Simulation summary

| compound | case | theory | remark | result |
|---|---|---|---|---|
| freestanding MoSe₂ monolayer with adsorbed BCl₃ | molecular adsorption, coverage 0.66 nm⁻² | r2SCAN+rVV10 | - | slab deformation energy 0.00 eV; adsorbate contribution to the deformation energy 0.00 eV; interaction energy (E_int) of the distorted fragments, adsorbate and surface -0.36 eV; nonlocal correlation contribution to the adsorption energy (dispersion) -0.27 eV; ΔE_ZPE on adsorption 0.01 eV; highest harmonic wavenumber of the adsorbate 940 cm-1 |
| Si(100)-(2×1) with one Cl on each dimer atom and adsorbed TaF₅ | molecular adsorption, coverage 0.85 nm⁻² | r2SCAN+rVV10 | at best metastable, as a reacted form is lower in r2SCAN+rVV10 | slab deformation energy 0.19 eV; adsorbate contribution to the deformation energy 0.20 eV; interaction energy (E_int) of the distorted fragments, adsorbate and surface -0.73 eV; nonlocal correlation contribution to the adsorption energy (dispersion) -0.28 eV; ΔE_ZPE on adsorption 0.02 eV; highest harmonic wavenumber of the adsorbate 728 cm-1 |
| Ti(NMe2)4 adsorbed on bare Pd(111) | coverage 0.95 per nm², intact | r2SCAN+rVV10 | - | slab deformation energy 0.29 eV; adsorbate contribution to the deformation energy 1.51 eV; interaction energy (E_int) of the distorted fragments, adsorbate and surface -4.95 eV; nonlocal correlation contribution to the adsorption energy (dispersion) -1.37 eV |
| SiMe4 adsorbed on bare GaN(10-10) | molecular adsorption, coverage 1.01 nm⁻² | r2SCAN+rVV10 | - | slab deformation energy 0.03 eV; adsorbate contribution to the deformation energy 0.09 eV; interaction energy (E_int) of the distorted fragments, adsorbate and surface -0.90 eV; nonlocal correlation contribution to the adsorption energy (dispersion) -0.38 eV |
| trisilylamine adsorbed on fluorinated bixbyite In2O3(111), with 3.4 bridging F per nm² | coverage 0.56 per nm², intact | r2SCAN+rVV10 | at best metastable, as a reacted form is lower in r2SCAN+rVV10; a bond of the surface opens | slab deformation energy 0.97 eV; adsorbate contribution to the deformation energy 1.55 eV; interaction energy (E_int) of the distorted fragments, adsorbate and surface -3.77 eV; nonlocal correlation contribution to the adsorption energy (dispersion) -0.59 eV |
| SiMe3Cl adsorbed on AlN(10-10), with one NH2 on each top Al and one H on each top N | molecular adsorption, coverage 1.08 nm⁻² | r2SCAN+rVV10 | - | slab deformation energy 0.00 eV; adsorbate contribution to the deformation energy 0.00 eV; interaction energy (E_int) of the distorted fragments, adsorbate and surface -0.42 eV; nonlocal correlation contribution to the adsorption energy (dispersion) -0.28 eV |
| W(CO)₆/θ-TaN(0001) with a full monolayer of NH on the next-layer N positions | molecular adsorption, coverage 1.12 nm⁻² | r2SCAN+rVV10 | an idealized termination | slab deformation energy 0.00 eV; adsorbate contribution to the deformation energy 0.02 eV; interaction energy (E_int) of the distorted fragments, adsorbate and surface -0.47 eV; nonlocal correlation contribution to the adsorption energy (dispersion) -0.40 eV |
| H₂* on rutile SnO₂(110) fluorinated with 4.7 on-top and 4.7 bridging F per nm² | molecular adsorption, coverage 0.78 nm⁻² | r2SCAN+rVV10 | - | slab deformation energy 0.00 eV; adsorbate contribution to the deformation energy 0.00 eV; interaction energy (E_int) of the distorted fragments, adsorbate and surface -0.08 eV; nonlocal correlation contribution to the adsorption energy (dispersion) -0.04 eV; ΔE_ZPE on adsorption 0.06 eV; highest harmonic wavenumber of the adsorbate 4380 cm-1 |
| O3 adsorbed on Cu(100), with half a layer of Cl in fourfold hollows (c(2×2)) | coverage 0.99 per nm², intact | r2SCAN+rVV10 | at best metastable, as a reacted form is lower in r2SCAN+rVV10; a bond of the surface opens | slab deformation energy 1.83 eV; adsorbate contribution to the deformation energy 0.92 eV; interaction energy (E_int) of the distorted fragments, adsorbate and surface -3.43 eV; nonlocal correlation contribution to the adsorption energy (dispersion) -0.34 eV; ΔE_ZPE on adsorption 0.04 eV; highest harmonic wavenumber of the adsorbate 853 cm-1 |
| InMe3 adsorbed on chlorinated α-Al2O3(0001), with 5.1 terminal Cl and 5.1 bridging OH per nm² | molecular adsorption, coverage 0.73 nm⁻² | r2SCAN+rVV10 | at best metastable, as a reacted form is lower in r2SCAN+rVV10 | slab deformation energy 0.40 eV; adsorbate contribution to the deformation energy 0.12 eV; interaction energy (E_int) of the distorted fragments, adsorbate and surface -1.05 eV; nonlocal correlation contribution to the adsorption energy (dispersion) -0.37 eV |
| SF₆ on an initially clean (110) surface of GaAs | molecular adsorption, coverage 0.74 nm⁻² | r2SCAN+rVV10 | at best metastable, as a reacted form is lower in r2SCAN+rVV10 | slab deformation energy 0.00 eV; adsorbate contribution to the deformation energy 0.01 eV; interaction energy (E_int) of the distorted fragments, adsorbate and surface -0.29 eV; nonlocal correlation contribution to the adsorption energy (dispersion) -0.21 eV |
| OH on the clean diamond(100)-(2×1) surface with symmetric dimers | molecular adsorption, coverage 0.99 nm⁻² | r2SCAN+rVV10 | - | slab deformation energy 0.43 eV; adsorbate contribution to the deformation energy 0.00 eV; nonlocal correlation contribution to the adsorption energy (dispersion) -0.12 eV; ΔE_ZPE on adsorption 0.18 eV; highest harmonic wavenumber of the adsorbate 3741 cm-1 |
| XeF₂ on hydroxyl-covered β-Ga₂O₃(010), terminal OH density 5.8 nm⁻², bridging OH density 5.8 nm⁻² | molecular adsorption, coverage 0.73 nm⁻² | r2SCAN+rVV10 | at best metastable, as a reacted form is lower in r2SCAN+rVV10 | slab deformation energy 0.18 eV; adsorbate contribution to the deformation energy 0.06 eV; interaction energy (E_int) of the distorted fragments, adsorbate and surface -1.03 eV; nonlocal correlation contribution to the adsorption energy (dispersion) -0.28 eV; ΔE_ZPE on adsorption 0.02 eV; highest harmonic wavenumber of the adsorbate 550 cm-1 |
| SiMe3Cl adsorbed on bare β-Si3N4(10-10) | molecular adsorption, coverage 0.76 nm⁻² | r2SCAN+rVV10 | at best metastable, as a reacted form is lower in r2SCAN+rVV10 | slab deformation energy 0.44 eV; adsorbate contribution to the deformation energy 0.30 eV; interaction energy (E_int) of the distorted fragments, adsorbate and surface -2.17 eV; nonlocal correlation contribution to the adsorption energy (dispersion) -0.35 eV |
| Zr(NEtMe)4 adsorbed on Ge(100)-(2×1), with one H on each dimer atom | molecular adsorption, coverage 0.39 nm⁻² | r2SCAN+rVV10 | - | slab deformation energy 0.01 eV; adsorbate contribution to the deformation energy 0.06 eV; interaction energy (E_int) of the distorted fragments, adsorbate and surface -0.81 eV; nonlocal correlation contribution to the adsorption energy (dispersion) -0.61 eV |
| N2O adsorbed on bare TiN(111), ending in Ti | coverage 1.08 per nm², intact | r2SCAN+rVV10 | the slab's magnetism is unchecked; the slab's magnetism is probably much exaggerated; at best metastable, as a reacted form is lower in r2SCAN+rVV10 | slab deformation energy 0.66 eV; adsorbate contribution to the deformation energy 3.78 eV; interaction energy (E_int) of the distorted fragments, adsorbate and surface -8.51 eV; nonlocal correlation contribution to the adsorption energy (dispersion) -0.24 eV; ΔE_ZPE on adsorption -0.03 eV; highest harmonic wavenumber of the adsorbate 1062 cm-1 |
| CoCp(CO)2 adsorbed on amorphous HfO2 with 6.7 F per nm² | molecular adsorption, coverage 0.84 nm⁻² | r2SCAN+rVV10 | one small patch, and a learned potential made the glass; the surface is metastable, as it has a lower form | slab deformation energy 0.34 eV; adsorbate contribution to the deformation energy 0.03 eV; interaction energy (E_int) of the distorted fragments, adsorbate and surface -1.67 eV; nonlocal correlation contribution to the adsorption energy (dispersion) -0.64 eV |
| Cl₂/m-ZrO₂(1̄11) adsorption system, fluorinated surface with 18.0 fluorine atoms/nm² | molecular adsorption, coverage 0.75 nm⁻² | r2SCAN+rVV10 | the surface is metastable, as it has a lower form | slab deformation energy 0.05 eV; adsorbate contribution to the deformation energy 0.00 eV; interaction energy (E_int) of the distorted fragments, adsorbate and surface -0.43 eV; nonlocal correlation contribution to the adsorption energy (dispersion) -0.21 eV; ΔE_ZPE on adsorption 0.02 eV; highest harmonic wavenumber of the adsorbate 543 cm-1 |
| N2O adsorbed on W(110), with half a layer of O in threefold hollows (2×1) | coverage 0.88 per nm², intact | r2SCAN+rVV10 | at best metastable, as a reacted form is lower in r2SCAN+rVV10 | slab deformation energy 0.17 eV; adsorbate contribution to the deformation energy 4.84 eV; interaction energy (E_int) of the distorted fragments, adsorbate and surface -6.34 eV; nonlocal correlation contribution to the adsorption energy (dispersion) -0.28 eV; ΔE_ZPE on adsorption -0.03 eV; highest harmonic wavenumber of the adsorbate 1560 cm-1 |